| Compound | Symmetry | Theory | Optical dielectric constant | Vibrational part of the static dielectric constant | Optical index n | n_max − n_min | Normal-incidence reflectance below the band gap | Electronic polarizability αe [Å³ per formula unit] |
|---|---|---|---|---|---|---|---|---|
| MgB2C2 | No. 58 | DFT (r2SCAN) | 7.71 | 4.30 | 2.78 | 0.638 | 0.221 | 7.59 |